[r2SCAN+U] triclinic FeMgCa3NaSi4O14 in #1: formation enthalpy = -3.05 eV/atom
[r²SCAN] hexagonal Nb4ZnSe8 in #194: formation enthalpy = -0.98 eV/atom
[r²SCAN] orthorhombic Zn11Au4Ag9 in #65: formation enthalpy = -0.09 eV/atom
[r²SCAN] orthorhombic GaPdSr in #62: formation enthalpy = -0.68 eV/atom
[r²SCAN] CaLaPtAu in F-43m: formation enthalpy = -0.97 eV/atom
[r2SCAN+rVV10] monoclinic C7H13BF3N in #11: formation enthalpy = -0.64 eV/atom
[r2SCAN+U+rVV10] monoclinic Mn5KCl12 in #11: formation enthalpy = -1.59 eV/atom
[r²SCAN] tetragonal PtRhYCa in #99: formation enthalpy = -0.89 eV/atom
[r²SCAN] tetragonal CdLa5Si2 in #140: formation enthalpy = -0.53 eV/atom
[r²SCAN] rhombohedral GaTi2N in #160: formation enthalpy = -1.30 eV/atom
[r²SCAN] rhombohedral ordered Sr0.75Ca0.25Pd2 in #160: formation enthalpy = -0.67 eV/atom
[r2SCAN+rVV10] monoclinic Tl3BS4 in #5: formation enthalpy = -0.38 eV/atom
[r2SCAN+U+rVV10] trigonal Mn2RbCs3Cl8 in #164: formation enthalpy = -1.98 eV/atom
[r²SCAN] orthorhombic AlYSr2S5 in #36: formation enthalpy = -2.15 eV/atom
[r2SCAN+rVV10] triclinic C16H13ClN2S in #2: formation enthalpy = 0.01 eV/atom
[r²SCAN] orthorhombic CrScSi in #62: formation enthalpy = -0.57 eV/atom
[r²SCAN] cubic In2Y6ON in #225: formation enthalpy = -1.39 eV/atom
[r²SCAN] monoclinic RuMg2Na3O6 in #12: formation enthalpy = -2.07 eV/atom
[r²SCAN] cubic Pd4SrSi12 in #204: formation enthalpy = -0.16 eV/atom
[r²SCAN] monoclinic BiLaSrBaO6 in #7: formation enthalpy = -2.57 eV/atom
[r²SCAN] monoclinic SrLi2Cs2F7 in #12: formation enthalpy = -3.04 eV/atom
[r2SCAN+U+rVV10] monoclinic W2FeCl10 in #15: formation enthalpy = -1.04 eV/atom
[r²SCAN] orthorhombic zirconium disilicide (ZrSi2) in #62: formation enthalpy = -0.59 eV/atom; vs observed: ZrSi2 (C49, Cmcm): formation enthalpy = -159 kJ/mol, or -0.549 eV/atom (298 K)
[r²SCAN] hexagonal Au6Sr2Ge3 in #189: formation enthalpy = -0.48 eV/atom